With DFT (r2SCAN), we obtain for monoclinic Hf₃Si₃As₂Te (C2/m, #12) a ρ_calc of 8.92 g cm⁻³, a ΔE vs. competing phases of 44 meV/atom, a crystal binding energy relative to isolated atoms of 5.30 eV/atom and a Fermi-level density of states of 0.29 per eV per atom.
With DFT (r2SCAN), we obtain for the (311) surface of K2HfO3 (Cmcm) a surface formation energy of 0.62 J m-2.
Calculations on chalcopyrite-type BeSiP₂ with r2SCAN+rVV10 yield a modulus of elasticity in shear of 76 GPa and an E of 183 GPa.
Calculations on Tm2Te3 (Fddd) with DFT (r2SCAN) yield a mean atomic volume of 33.8 Å3/atom.
With r2SCAN+rVV10, we obtain for monoclinic Mg₃TeSe₂ (Cc, #9) a modulus of elasticity in shear of 16 GPa and an E of 42 GPa.
Calculations on La6RuGa2 (P-62m) with DFT (r2SCAN) yield a net spin moment of 0.00 μB/atom.
Calculations on RaCO3 (Pbcm) with r2SCAN+rVV10 yield a ρ_calc of 5.84 g cm⁻³, a ΔE vs. competing phases of 23 meV/atom and a crystal binding energy relative to isolated atoms of 5.96 eV/atom.
Calculations on orthorhombic ZnAlSbTe (Pmn2₁, #31) with G0W0 from r2SCAN yield a fast impact-ionisation onset E_onset (electrons, G0W0) of 5.1 eV, a G0W0 onset of fast hole-initiated impact ionisation of 5.0 eV, a one-shot GW lifetime of electrons 15 eV above the bottom of the conduction band of 0.47 fs and a one-shot GW band gap adopted for the impact-ionization rate calculation of 2.42 eV.
With r2SCAN+rVV10, we obtain for triclinic HfGe₇Si₄Se₂₄(011) (P1, #1) a surface formation energy of 0.55 J m-2.
Calculations on trigonal Rh₃Ge₂ (P-3m1, #164) with DFT (r2SCAN) yield a ΔHf of -0.52 eV/atom.
With DFT (r2SCAN), we obtain for trigonal Ni₂Po (P-3m1, #164) a largest local moment of 0.72 Bohr magnetons, a μ_0M_s of 0.01 T, an unsigned degree of spin polarisation at EF of 11 % and an energy of the lowest non-ferromagnetic order relative to the ferromagnetic state of -7.6 meV per magnetic atom.
With r2SCAN+rVV10, we obtain for hexagonal Hf₈Hg₃B₄Bi₅ (P-6m2, #187) a ΔHf of -0.46 eV/atom.
Calculations on hexagonal Na₃NiAg₂Sn₃(10-10) (P-62m, #189) (without spin polarization) with DFT (r2SCAN) yield a surface formation energy of 0.60 J m-2.
Calculations on Hf12Re5Os4Ag5 (Cmmm) with DFT (r2SCAN) yield a bulk modulus B0 of 183 GPa.
Calculations on tetragonal BeZnSi₂P₄ (I-4, #82) with r2SCAN+rVV10 yield a ΔHf of -0.41 eV/atom.
Calculations on orthorhombic BaHgS₂ (Pmc2₁, #26) with DFT (r2SCAN) yield a ΔHf of -1.37 eV/atom.